DFT results

At the r²SCAN+rVV10 level, a single Pt atom on free-standing graphene with a four-atom hole made by removing one C and the three atoms bonded to it, whose 6 rim atoms each carry one H (at the saddle point for penetration through the sheet) shows a nearest-neighbor Pt–H distance of 2.02 Å.